* InErO3 (space group P63cm), temperature: 300: Boltzmann equation in PET-OMat, on a structure that the potential relaxed and DFT didn't wave-like tunneling fraction of κL at 300 K from the Boltzmann transport equation with a machine learning potential 6 %, proportion of heat-carrying phonon scattering due to 4-phonon interactions at 300 K (Peierls-Boltzmann equation, machine-learning force field) 4 %, phonon mean free path at which the normalized cumulative κL reaches 0.5 (BTE with an MLFF, T = 300 K) 65.8 nm
* Li3Rb2CsSb2 (space group R-3m), temperature: 300: Boltzmann equation in PET-MAD, on a structure that the potential relaxed and DFT didn't wave-like tunneling fraction of κL at 300 K from the Boltzmann transport equation with a machine learning potential 19 %, proportion of heat-carrying phonon scattering due to 4-phonon interactions at 300 K (Peierls-Boltzmann equation, machine-learning force field) 16 %, phonon mean free path at which the normalized cumulative κL reaches 0.5 (BTE with an MLFF, T = 300 K) 2.3 nm
* PdGeS (space group P213), temperature: 300: Boltzmann equation in PET-MAD, on a structure that the potential relaxed and DFT didn't wave-like tunneling fraction of κL at 300 K from the Boltzmann transport equation with a machine learning potential 1 %, proportion of heat-carrying phonon scattering due to 4-phonon interactions at 300 K (Peierls-Boltzmann equation, machine-learning force field) 3 %, phonon mean free path at which the normalized cumulative κL reaches 0.5 (BTE with an MLFF, T = 300 K) 94.2 nm
* W4LaNa5O16 (space group I41/a), temperature: 300: Boltzmann equation in PET-MAD, on a structure that the potential relaxed and DFT didn't wave-like tunneling fraction of κL at 300 K from the Boltzmann transport equation with a machine learning potential 38 %, proportion of heat-carrying phonon scattering due to 4-phonon interactions at 300 K (Peierls-Boltzmann equation, machine-learning force field) 12 %, phonon mean free path at which the normalized cumulative κL reaches 0.5 (BTE with an MLFF, T = 300 K) 15.0 nm, 300 K lattice thermal conductivity (LTC) along a from the Peierls–Boltzmann equation using a machine-learned potential 1.01 W/m·K, κph,b (300 K, MLIP + BTE) 1.01 W/m·K, c-axis lattice thermal conductivity at 300 K from the Boltzmann transport equation with a machine-learned potential 1.06 W/m·K